Simulation summary

PBEsol ΔSCF on r2SCAN+rVV10 geometries run on bare (001) surface of monoclinic HfO2, surface Hf atom (bonded to 5 O and H; 0.8 Å below the adsorbate-free surface's top heavy atom; one of 2 alike) beside reacted trisilylamine (split into H8NSi3 (on Hf and O) and H (on Hf)), coverage 0.95 per nm² (remark: its lab check passed, but had no case like this; the surface is metastable, as it has a lower form; its calibration, in a metal, may not carry over; other products may be lower; less sure for a transition metal in a compound) finished: core-level Hf 4f7/2 binding energy (from the vacuum level of the adsorbate-free surface, calibrated to one measured line) = 21.76 eV